DFT results

amorphous In-Ga oxide (In:Ga = 1:5), Ga atom (bonded to 5 O; 3.67 Å from the defect) at interstitial H (charge -1; as a hydroxyl; nearest metals Ga at 2.5 Å, Ga at 2.5 Å, Ga at 2.7 Å, Ga at 3.0 Å and Ga at 3.1 Å) by LAK on r2SCAN geometries (remark: such values missed their lab check; a learned potential made the glass; metals trap two of the electrons, and in HSE06 such forms are almost never as stable as charge +1; includes a lasting rearrangement of the glass) -> C_Q(⁷¹Ga) 26.3 MHz
adsorbate-free amorphous InGaZnO4, etch step CF3I(g) → CF3 (on 1 O) + I (on 2 Zn) (CF3I breaking its C-I bond), cell area 1.16 nm² by r2SCAN+rVV10 (remark: one patch of a glass that a learned potential made) -> zero-point energy term ΔZPE in the reaction barrier from the adsorbed state -0.01 eV, ZPE correction to the transition-state energy relative to the separated reactants 0.00 eV, ZPE correction to the reactant adsorption energy 0.01 eV, change in zero-point energy from the separated reactants to the product 0.06 eV
P substituting for Al at the metastable form of the coincidence interface of RuAl(110) with O-terminated α-quartz SiO2(0001), most energetically favourable site, 1 impurity atom per 1.26 nm², cell matching 10:6, misorientation 0°, strain on SiO2 1.1%/-1% by DFT-r2SCAN (remark: an idealized interface, with no sites tried inside the SiO2; the partner has distorted; the clean interface may be only metastable; may not be fully relaxed; the host has moments that may be an artifact; the interface was relaxed in a higher electronic state) -> nearest Ru neighbour distance from the P solute 2.26 Å, nearest Al neighbour distance from the P solute 2.73 Å, Bader partial charge of the P impurity atom -0.21 e, V_Voronoi of the P solute 11.6 Å³
SiH2Cl2(ads) → SiH2Cl(ads) + Cl(ads) on NbSi2(10-12) (Si termination, I precoverage 5.2 nm⁻²), supercell area of 1.53 nm² by RPBE//rev-vdW-DF2 (remark: the surface itself rearranges; the reactant is unbound in this method, so this means little) -> ETS − EIS, with the adsorbed reactant as initial state 1.49 eV
amorphous multicomponent oxide with In, Ga and Zn cations in a mole ratio of 1:4:1, O atom (bonded to 1 In, 1 Ga and 1 Zn; 3.32 Å from the defect) at interstitial H (charge +1; as a hydroxyl; nearest metals Ga at 2.4 Å, Ga at 2.6 Å, In at 2.6 Å, Ga at 2.8 Å and Ga at 2.9 Å) by DFT-r2SCAN (remark: not checked against measurements; a learned potential made the glass; includes a lasting rearrangement of the glass; without the cell's charged background, about 0.2 eV higher per unit of positive charge; with the core hole its sign may differ) -> initial-state O 1s core-level shift (CLS) from the mean O binding energy in the defect-free film -0.20 eV, initial-state oxygen 1s core-electron binding energy minus that of the same atom without the defect 0.01 eV
gaseous Ru(Me-amd)2(CO)2, name: dicarbonylbis(N,N'-dimethylacetamidinato)ruthenium by B2GP-PLYP-D3(BJ)//ωB97X-D3(BJ) (remark: not checked against measurements) -> vertical ionisation energy (VIE) 7.25 eV, adiabatic ionization energy 6.98 eV, adiabatic EA 0.29 eV, anion VDE 2.18 eV
tetragonal Ca5Si3 in I4/mcm, No. 140 by DFT-r2SCAN (remark: the structure isn't fully relaxed) -> lattice parameter a 7.642 Å, cell parameter along the c axis 14.754 Å; vs experiment: a = 7.64 Å (Cr5B3 type, single crystal)
gas-phase dissociative electron attachment e⁻ + HfCl3(OtBu) → HfCl3⁻ + OtBu by ωB97M-V//ωB97X-D3(BJ) (remark: not checked against measurements) -> thermodynamic threshold energy at 0 K 4.19 eV
gas-phase dissociative electron attachment e⁻ + WO2H(OiPr) → WO2(OiPr)⁻ + H by r2SCAN-D4//ωB97X-D3(BJ) (remark: not checked against measurements) -> thermodynamic threshold energy at 0 K 1.61 eV
amorphous indium-gallium oxide (2:1 In:Ga), In atom (bonded to 6 O; 3.47 Å from the defect) at interstitial H (charge +1; as a hydroxyl; nearest metals Ga at 2.5 Å, Ga at 2.6 Å, Ga at 2.6 Å, In at 2.8 Å and In at 2.9 Å) by HSE06 on r2SCAN geometries (remark: such values missed their lab check, which had only other elements; a learned potential made the glass) -> ¹¹⁵In nuclear quadrupole coupling constant (C_Q) 241 MHz
O diffusion along the (10-12)[1-210] symmetric tilt grain boundary in hcp Ru by RPBE (remark: the same calculation in r2SCAN missed its lab check) -> solute segregation energy from the preferred site in bulk ruthenium (negative for binding) -1.19 eV
gas-phase DEA reaction SbO2Cl + e⁻ → SbOCl⁻ + O by CCSD(T)//ωB97X-D3(BJ) (remark: not checked against measurements) -> thermodynamic threshold energy at 0 K 0.43 eV